First-principles data

clean MgO(100) surface, C atom (bonded to 3 F and C; C-F 1.32 to 1.37 Å, C-C 1.54 Å) of intact adsorbed hexafluoroacetylacetone (enol), at a coverage of 0.71/nm²; r2SCAN on r2SCAN+rVV10 geometries (remark: at best metastable, as a reacted form is lower; a bond of the surface opens; less sure, as electrons probably drifted into a level that the hole pulls down); final-state partial charge on C from Bader analysis, including the charge of the core hole: 0.88 e; extra electrons in the adsorbate's Bader volumes with the core hole relative to the ground state (overestimate of charge transfer): 0.19
interstitial H in amorphous In-Ga-Mg oxide (In:Ga:Mg = 1:1:1), 154-atom sample no. 3, Fermi level at the conduction band minimum, against ½H2; r2SCAN (remark: a learned potential made the glass; not checked against measurements; includes a lasting rearrangement of the glass); E_form at the most stable site (OH beside 2 trapped e⁻, q = -1): -0.04 eV
H at an interstitial site in amorphous In-Ti oxide (In:Ti = 5:1 at. ratio), sample #2, 155 atoms; HISS (remark: a learned potential made the glass; not checked against measurements); energy below the CB edge at which the formation energies of the most stable +1 site and the most stable -1 site cross (hydride only for charge -1): -0.68 eV; CTL (+1/-1) depth from the CBM, most stable site at each charge: -0.15 eV
Ga vacancy near the HfO2/GaN(0001) interface, 4.2 Å into GaN from interface 2, N-face GaN (000-1) / HfO2, 4-fold N coordination; HSE06 (remark: one site in one model; a metastable level; the defect moves or rebonds away from this site; this method missed its lab check); Fermi level position above the GaN VBM where the stable charge state changes between +2 and +1: 1.48 eV; EC − Et (+2/+1, GaN): 1.73 eV; thermodynamic transition level ε(+2/+1) relative to the valence band maximum of amorphous HfO2: 2.12 eV; conduction band minimum of amorphous HfO2 minus the (+2/+1) charge transition level: 3.43 eV; Fermi level position above the GaN VBM where the stable charge state changes between +1 and 0: 1.00 eV; EC − Et (+1/0, GaN): 2.21 eV